DFT results

Compound & Symmetry & System & Functional & Remark & Result \\
\hline
α-Al$_{2}$O$_{3}$ & - & oxygen divacancy (V$_{\mathrm{O}}$–V$_{\mathrm{O}}$), charge -1, spin 1/2, about Ci symmetry, nucleus: Al with 5 O at 1.88 to 2.01 Å, 2.82 Å from the atom with the most spin, mean of 2 alike & DFT-HSE06 & - & ²⁷Al C$_{Q}$ -6.14 MHz; η 0.41; Voronoi spin population of the atom 0.157 electrons; s-orbital spin population in the atom's PAW sphere 0.047 electrons; l = 1 component of the spin population in the atom's PAW sphere 0.034 electrons; d-orbital spin population in the atom's PAW sphere 0.005 electrons \\
wurtzite AlN & P63mc & Mg on Al's site, charge 0, spin 1/2, about C3v symmetry, nucleus: Al with 4 N at 1.84 to 1.91 Å, 3.78 Å from the atom with the most spin, mean of 6 alike & DD-PBE0 on HSE06 geometries & the sign means little, as η is near 1 & ²⁷Al C$_{Q}$ -3.69 MHz \\